Simulation summary

O interstitial defect in the vicinity of the orthorhombic HfO2(100)/a-SiO2 interface, 0.1 Å into the orthorhombic HfO2 from interface 1, bonded to 4 Hf at charge +1, bonded to 3 Hf at charge -2 by DFT-HSE06 (remark: one site in one model; the defect moves or rebonds away from this site; its depth differs with its charge; this method missed its lab check) => position of the 0/-2 level above the valence-band top of orthorhombic HfO2 2.66 eV, (0/-2) defect level below E_C of o-HfO2 3.37 eV, (0/-2) charge transition level above the VBM of amorphous SiO2 3.23 eV, (0/-2) charge transition level below the CBM of amorphous SiO2 4.24 eV